Computed values

Within AM05, Y4CoNi2Ga in Pmm2 is found to have a density of states within about 0.4 eV of the Fermi level of 0.874 states/eV per atom.
Within PBEsol, neutral antisite Sn on the Se sublattice in Sc4SnC2Se in P-6m2 (periodic cell with 32 atoms) is found to have a density of states within about 0.4 eV of the Fermi level of 0.311 states/eV per atom.
Neutral antisite Co on the Ir sublattice in IrCo2Ni2Al5 in P4mm (periodic cell with 40 atoms) was studied in PBEsol, where its density of states within about 0.4 eV of the Fermi level equals 0.453 states/eV per atom, its spin polarisation near the Fermi level equals 9.32 %, its net spin moment of the cell equals 4.305 μB and its largest spin moment on one atom equals 0.536 μB.
Within PBEsol, Y6Te3Se2 in C2/m is found to have a density of states within about 0.4 eV of the Fermi level of 0.611 states/eV per atom.
Within PBEsol, Mn at the Ni position (site 4 of 5) in Co2Pd7Ni5 in P3m1 (with 6.67% manganese) is found to have a density of states within about 0.4 eV of the Fermi level of 1.357 states/eV per atom, a spin polarisation near the Fermi level of -54.36 %, a net spin moment of the cell of 31.26 μB and a largest spin moment on one atom of 3.456 μB.
Within HSE06, C at the N position (next to 3 Hf and 3 Zr) in Hf3Zr4TiN8 in R-3m (1/16 substitution) is found to have a density of states within about 0.4 eV of the Fermi level of 0.279 states/eV per atom.
PtAu15 in P-6m2 was studied in HSE06, where its density of states within about 0.4 eV of the Fermi level equals 0.266 states/eV per atom.
La at the Pu position in fluorite-type plutonium dihydride (1/8 substitution) was studied in r2SCAN (remark: not the ground state), where its density of states within about 0.4 eV of the Fermi level equals 0.762 states/eV per atom, its spin polarisation near the Fermi level equals 65.74 %, its net spin moment of the cell equals 37.34 μB and its largest spin moment on one atom equals 5.283 μB.
Within PBEsol, neutral antisite Fe on the Pd sublattice (next to 4 Fe and 8 Pd) in FePd7 in I4/mmm (periodic cell with 32 atoms) is found to have a density of states within about 0.4 eV of the Fermi level of 1.075 states/eV per atom, a spin polarisation near the Fermi level of -18.09 %, a net spin moment of the cell of 23.71 μB and a largest spin moment on one atom of 3.285 μB.
Within LDA, a neutral Ge vacancy in Mg4Ag3Ge in R-3m (32-atom cell) is found to have a density of states within about 0.4 eV of the Fermi level of 0.306 states/eV per atom.
Within HSE06, Sb at the Mo position in BaMoO3 in P63/mmc (1/8 substitution) is found to have a density of states within about 0.4 eV of the Fermi level of 0.323 states/eV per atom.
Au at the Pt position (site 1 of 4) in CoPt4Ni3Si8 in Pm (1/8 substitution) was studied in PBEsol, where its density of states within about 0.4 eV of the Fermi level equals 0.265 states/eV per atom.
NiAu5In4 in P-1 was studied in r2SCAN+SOC, where its density of states within about 0.4 eV of the Fermi level equals 0.383 states/eV per atom.
Neutral antisite Ag on the Hf sublattice in HfPt6Ag in P4/mmm (periodic cell with 32 atoms) was studied in LDA, where its density of states within about 0.4 eV of the Fermi level equals 0.850 states/eV per atom.
UCr6P4 in P-6m2 was studied in PBEsol, where its density of states within about 0.4 eV of the Fermi level equals 1.188 states/eV per atom.
Within PBEsol, a neutral Ga-on-Co antisite in Co2Ga3 in P-3m1 (30-atom cell) is found to have a density of states within about 0.4 eV of the Fermi level of 0.674 states/eV per atom.
Within PBEsol, Sb substituting for Ta in Ta2NbN3 in P63/mmc (1 in 16) is found to have a density of states within about 0.4 eV of the Fermi level of 0.283 states/eV per atom.
Pt at the Ge position in Heusler FeCo2Ge (with 12.5% platinum) was studied in PBEsol, where its density of states within about 0.4 eV of the Fermi level equals 0.923 states/eV per atom, its spin polarisation near the Fermi level equals -55.58 %, its net spin moment of the cell equals 42.63 μB and its largest spin moment on one atom equals 2.832 μB.
Within LDA, neutral antisite Ga on the Pd sublattice in BaPdGa6 in P4/mmm (periodic cell with 32 atoms) is found to have a density of states within about 0.4 eV of the Fermi level of 0.291 states/eV per atom.
Within PBEsol, Fe11Co2Pt2Ni in Pmm2 is found to have a density of states within about 0.4 eV of the Fermi level of 0.901 states/eV per atom, a spin polarisation near the Fermi level of -51.93 % and a largest spin moment on one atom of 2.786 μB.
MgZr4N5 in I4/m was studied in LAK, where its density of states within about 0.4 eV of the Fermi level equals 0.215 states/eV per atom.
Within r2SCAN, La2Pt3InGa4 in C222 is found to have a density of states within about 0.4 eV of the Fermi level of 0.526 states/eV per atom.
Within HISS, D019 WIr3 is found to have a density of states within about 0.4 eV of the Fermi level of 0.405 states/eV per atom.
Al substituting for Ge (4-fold site) in SrAu2Ge2 in Cmme (1 in 12) was studied in HSEsol, where its density of states within about 0.4 eV of the Fermi level equals 0.339 states/eV per atom.